{"formula": "Al2GaCuRh2Hf3", "sg": "Amm2", "case": "(010) face, 12.4-Å-thick slab", "xc": "DFT-HSE06", "remark": "doubtful: it includes the strain energy of another functional's geometry", "surface energy [J/m²]": 2.3}
{"formula": "MoV", "sg": "Fd-3m", "case": "(110) face, 4.3-Å-thick slab", "xc": "DFT-HSE06", "remark": "doubtful: it includes the strain energy of another functional's geometry", "surface energy [J/m²]": 3.1}
{"formula": "Ag2BaGe2", "sg": "I4/mmm", "case": "(100) face, 9.1-Å-thick slab", "xc": "DFT (LDA)", "remark": "doubtful: it includes the strain energy of another functional's geometry", "surface energy [J/m²]": 0.9}
{"formula": "GaZnAg2Ca4", "sg": "R-3m", "case": "(11-20) face, 12.8-Å-thick slab", "xc": "DFT-HSE06", "remark": "doubtful: it includes the strain energy of another functional's geometry", "surface energy [J/m²]": 0.7}
{"formula": "Y6AsSe5", "sg": "C2/m", "case": "(010) surface, 12.1 Å film", "xc": "DFT-HSE06", "remark": "doubtful: it includes the strain energy of another functional's geometry", "surface energy [J/m²]": 0.9}
{"formula": "silver monofluoride", "sg": "P63/mmc", "case": "(10-10) face, 13.2-Å-thick slab", "xc": "PET-MAD-S 1.6 (machine-learned potential)", "surface energy [J/m²]": 0.4}
{"formula": "CuAgCo2", "sg": "R3m", "case": "(11-20) face, 3.9-Å-thick slab", "xc": "EAM (force field)", "surface energy [J/m²]": 1.6}
{"formula": "Sr2Cu", "sg": "Pnma", "case": "(010) surface, 8.6 Å film", "xc": "HISS", "remark": "doubtful: it includes the strain energy of another functional's geometry", "surface energy [J/m²]": 0.5}
{"formula": "Ag3Pt2Sc3", "sg": "P-62m", "case": "(10-10) face, 18.8-Å-thick slab", "xc": "HSEsol", "remark": "doubtful: it includes the strain energy of another functional's geometry", "surface energy [J/m²]": 1.9}
{"formula": "GaZn2Rh", "sg": "P63/mmc", "case": "(0001) face, 11.9-Å-thick slab", "xc": "DFT-HSE06", "remark": "doubtful: it includes the strain energy of another functional's geometry", "surface energy [J/m²]": 1.1}
{"formula": "CaAuAl2", "sg": "Cmcm", "case": "(001) surface, 14.0 Å film", "xc": "PET-MAD-S 1.6 (machine-learned potential)", "surface energy [J/m²]": 1.4}
{"formula": "WTiP2", "sg": "P-3m1", "case": "(11-20) face, 11.2-Å-thick slab", "xc": "DFT-PBEsol", "surface energy [J/m²]": 2.2}
{"formula": "ZnPt2ScLa", "sg": "I-4m2", "case": "(100) face, 8.1-Å-thick slab", "xc": "rev-vdW-DF2", "remark": "doubtful: it includes the strain energy of another functional's geometry", "surface energy [J/m²]": 1.4}
{"formula": "Co2Pt2Ni5", "sg": "C2/m", "case": "(100) surface, 10.2 Å film", "xc": "DFT-r2SCAN", "surface energy [J/m²]": 2.5}
{"formula": "Cu2CoZr", "sg": "I4/mmm", "case": "(100) face, 3.6-Å-thick slab", "xc": "DFT-r2SCAN", "remark": "doubtful: the cells may be in different spin or electronic states, so their differences needn't come from the stated change", "surface energy [J/m²]": 1.9}
{"formula": "Al2NiTa", "sg": "P4/mmm", "case": "(110) face, 6.0-Å-thick slab", "xc": "SevenNet-l3i5 (machine-learned potential)", "surface energy [J/m²]": 1.8}
{"formula": "La6IrCo", "sg": "R-3", "case": "(10-10) surface, 5.9 Å film", "xc": "vdW-DF-C09", "remark": "doubtful: it includes the strain energy of another functional's geometry", "surface energy [J/m²]": 0.8}
{"formula": "Al3FeMn2", "sg": "P4/mmm", "case": "(110) face, 8.0-Å-thick slab", "xc": "DFT-r2SCAN", "remark": "doubtful: it includes the strain energy of another functional's geometry", "surface energy [J/m²]": 1.7}
{"formula": "YZr2Ga", "sg": "Cmcm", "case": "(001) surface, 8.3 Å film", "xc": "DFT-r2SCAN", "surface energy [J/m²]": 1.4}
{"formula": "SrBaTe2", "sg": "P4/mmm", "case": "(110) face, 10.2-Å-thick slab", "xc": "rev-vdW-DF2", "remark": "doubtful: it includes the strain energy of another functional's geometry", "surface energy [J/m²]": 0.4}
{"formula": "NaGeP", "sg": "P63mc", "case": "(10-10) face, 12.5-Å-thick slab", "xc": "DFT-HSE06", "surface energy [J/m²]": 0.9}
{"formula": "Nb2TiGe6", "sg": "C222", "case": "(001) face, 20.3-Å-thick slab", "xc": "MACE-MPA-0 (machine-learned potential)", "surface energy [J/m²]": 1.6}
{"formula": "SnGe2Te6", "sg": "C2/c", "case": "(110) face, 8.7-Å-thick slab", "xc": "MS1", "remark": "doubtful: it includes the strain energy of another functional's geometry", "surface energy [J/m²]": 0.2}
{"formula": "BeSrAsH", "sg": "P3m1", "case": "(11-20) face, 4.0-Å-thick slab", "xc": "DFT-r2SCAN", "surface energy [J/m²]": 0.8}
{"formula": "Tl3SeF", "sg": "P21/m", "case": "(010) face, 4.2-Å-thick slab", "xc": "AM05", "remark": "doubtful: it includes the strain energy of another functional's geometry", "surface energy [J/m²]": 0.1}
{"formula": "AgMgBa", "sg": "I4/mmm", "case": "(100) face, 4.7-Å-thick slab", "xc": "DFT-HSE06", "remark": "doubtful: it includes the strain energy of another functional's geometry", "surface energy [J/m²]": 0.5}
{"formula": "NaICl2", "sg": "P63/mmc", "case": "(10-10) face, 15.2-Å-thick slab", "xc": "HSEsol", "remark": "doubtful: it includes the strain energy of another functional's geometry", "surface energy [J/m²]": 0.1}
{"formula": "MoZr2Ge2", "sg": "P4/mbm", "case": "(100) face, 10.2-Å-thick slab", "xc": "MACE-MPA-0 (machine-learned potential)", "surface energy [J/m²]": 2.1}
{"formula": "lanthanum orthotantalate", "sg": "Cmc21", "case": "(110) face, 3.8-Å-thick slab", "xc": "PET-OMAD-S (machine-learned potential)", "surface energy [J/m²]": 0.6}
{"formula": "V5RuFe4", "sg": "P4/mmm", "case": "(101) surface, 8.5 Å film", "xc": "MACE-MPA-0 (machine-learned potential)", "surface energy [J/m²]": 2.8}
{"formula": "HgTb", "sg": "Pm-3m", "case": "(110) face, 5.2-Å-thick slab", "xc": "DFT-r2SCAN", "surface energy [J/m²]": 0.7}
{"formula": "Ru2CoAl3", "sg": "P4/nmm", "case": "(100) surface, 6.2 Å film", "xc": "SevenNet-0 (machine-learned potential)", "surface energy [J/m²]": 2.3}